{"compound": "perovskite RuYO3", "system": "(010)-oriented surface, outermost layer YO, subsurface O", "method": "r²SCAN", "work function [eV]": 2.82}
{"compound": "ZnFeSnO4", "space_group": "Imma", "system": "(101) surface, ending in Zn over 4 O", "method": "r²SCAN", "work function [eV]": 4.62}
{"compound": "Zn3Cu2Ce", "space_group": "P6/mmm", "system": "(10-11)-oriented surface, outermost layer Zn, subsurface Cu", "method": "r²SCAN", "work function [eV]": 4.21}
{"compound": "hexagonal RuScSi", "system": "(11-21)-oriented surface, outermost layer RuSi, subsurface Sc", "method": "r²SCAN", "work function [eV]": 4.21}
{"compound": "Al8Cr4La", "space_group": "I4/mmm", "system": "(110)-oriented surface, outermost layer 2 Cr, subsurface 2 Al", "method": "r²SCAN", "work function [eV]": 4.04}
{"compound": "Sn3As2Se6", "space_group": "P-3", "system": "(0001)-oriented surface, outermost layer Sn, subsurface 3 Se", "method": "r2SCAN+rVV10", "work function [eV]": 3.98}
{"compound": "SnCdAsP", "space_group": "R3m", "system": "(10-11)-oriented surface, outermost layer As, subsurface Sn", "method": "r2SCAN+rVV10", "work function [eV]": 5.45}
{"compound": "Yb2GeSe4", "space_group": "P2_1/m", "system": "(10-2)-oriented surface, outermost layer Se, subsurface half a layer of Yb, half a layer of Yb, Se and Ge", "method": "r2SCAN+rVV10", "work function [eV]": 4.33}
{"compound": "Nb9MoO25", "space_group": "C2", "system": "(001) surface, ending in half a plane of O over Nb, O, half a plane of O and Nb", "method": "r2SCAN+U", "work function [eV]": 3.31}
{"compound": "In5CoCe", "space_group": "P4/mmm", "system": "(112)-oriented surface, outermost layer 2 In, subsurface CeCoIn", "method": "r²SCAN", "work function [eV]": 3.91}
{"compound": "CaLa2Ag3", "space_group": "P4/mmm", "system": "(001) surface, ending in Ag over La", "method": "r²SCAN", "work function [eV]": 3.98}
{"compound": "Bi3Ca9N2", "space_group": "P-3m1", "system": "(0001)-oriented surface, outermost layer Bi, subsurface 3 Ca", "method": "r2SCAN+rVV10", "work function [eV]": 3.47}
{"compound": "Ba14LiNa14N6", "space_group": "Fm-3m", "system": "(100)-oriented surface, outermost layer 4 Na, subsurface Ba", "method": "r²SCAN", "work function [eV]": 2.58}
{"compound": "L12 Ir3Ta", "space_group": "Pm-3m", "system": "(110)-oriented surface, outermost layer TaIr, subsurface 2 Ir", "method": "r²SCAN", "work function [eV]": 3.97}
{"compound": "Sr2Pt3AuSi4", "space_group": "P-4m2", "system": "(101) surface, ending in 2 Sr over PtSi", "method": "r²SCAN", "work function [eV]": 1.89}
{"compound": "Cr6ScGe6", "space_group": "Amm2", "system": "(011)-oriented surface, outermost layer 2 Ge, subsurface 2 Cr", "method": "r²SCAN", "work function [eV]": 4.61}
{"compound": "Bi4Au3Nd3", "space_group": "I-43d", "system": "(100)-oriented surface, outermost layer NdAu, subsurface 2 Bi", "method": "r2SCAN+rVV10", "work function [eV]": 3.73}
{"compound": "Zn2Pd3Nb", "space_group": "P4/mmm", "system": "(001)-oriented surface, outermost layer half a layer of Zn, subsurface Pd and Nb", "method": "r²SCAN", "work function [eV]": 4.18}
{"compound": "Ir2NiF9", "space_group": "P321", "system": "(10-10)-oriented surface, outermost layer NiF, subsurface F", "method": "r²SCAN", "work function [eV]": 7.29}
{"compound": "Pd4Si", "space_group": "Cmmm", "system": "(110) surface, ending in Pd over Pd and Si", "method": "r²SCAN", "work function [eV]": 4.57}
{"compound": "C15 Laves phase Pt2Ba", "system": "(110)-oriented surface, outermost layer Pt, subsurface BaPt", "method": "r²SCAN", "work function [eV]": 3.94}
{"compound": "Cu3AsSe2S2", "space_group": "Fmm2", "system": "(100)-oriented surface, outermost layer Cu2S2, subsurface CuAsSe2", "method": "r²SCAN", "work function [eV]": 5.55}
{"compound": "Mg2B", "space_group": "R3m", "system": "(10-11)-oriented surface, outermost layer B, subsurface B", "method": "r²SCAN", "work function [eV]": 4.03}
{"compound": "In5NiCa", "space_group": "P4/mmm", "system": "(112)-oriented surface, outermost layer 2 In, subsurface CaNiIn", "method": "r²SCAN", "work function [eV]": 3.85}